Q: What does DFT-PBEsol give for PdWNbZr (Immm) (+1% strain applied along the [010] axis)?
A: The volume is 17.0 Å³/atom.